With PW91, we obtain for Mg5S4Se [R3m] a cell volume per atom of 24.4 Å3/atom.
With PET-OMAD-S (machine-learned potential), we obtain for In3Mg [Pm-3m] a cell volume per atom of 23.8 Å3/atom.
Calculations on CdCrSTe [P3m1] (+0.5% uniaxial strain parallel to [1-100]) with DFT-PBEsol yield a cell volume per atom of 21.1 Å3/atom.
With DFT-r2SCAN, we obtain for Co4Fe5Pt [P4/mmm] an average DOS within approximately ±0.2 eV of the Fermi level of 0.416 states/eV per atom, a spin polarisation near the Fermi level of -39.99 % and a largest on-site spin moment of 3.171 μ_B.
With DFT-PBEsol, we obtain for Ge3Ni4Si [Pm] (-2.4% biaxial (100) strain at constant perpendicular cell length) a nearest-neighbor distance averaged over all atoms of 2.285 Å, a shortest center-to-vertex distance in the Si coordination polyhedron of 2.239 Å and a first-shell Si bond distance (max.) of 2.384 Å.
Calculations on AlBP2 [P3m1] (+2% biaxial (0001) strain at constant perpendicular cell length) with DFT-PBEsol yield a harmonic mean of the directional hole effective masses of 0.423 m0, an E_strained − E_unstrained of 9.365 meV/atom and a mean in-plane stress σ∥ (positive = tensile) of 4.612 GPa.
With DFT-PBEsol, we obtain for AlInN3Sc [Cm] (under biaxial strain of -2.4% in the (001) plane) an E_strained − E_unstrained of 12.68 meV/atom and a mean in-plane stress σ∥ (positive = tensile) of -6.527 GPa.
Calculations on Gd3Y2Zn2 [P6_3/mmc] with PBE+U yield a cell volume per atom of 27.8 Å3/atom.
With r2SCAN+SOC, we obtain for NbN (niobium nitride) [Fm-3m] an average DOS within approximately ±0.2 eV of the Fermi level of 0.447 states/eV per atom and a ⟨vF⟩ of 8.595 10⁵ m/s.
Calculations on AgIn5Te3 [P-62m] with PET-OMAD-S (machine-learned potential) yield a cell volume per atom of 27.0 Å3/atom.
With DFT-r2SCAN, we obtain for WS3 (tungsten trisulfide) [P4/nmm] a cell volume per atom of 30.2 Å3/atom.
With DFT (LDA), we obtain for Pt3Se4Te2 [C2/m] (at 1.5 GPa) (remark: doubtful) an average DOS within approximately ±0.2 eV of the Fermi level of 0.310 states/eV per atom.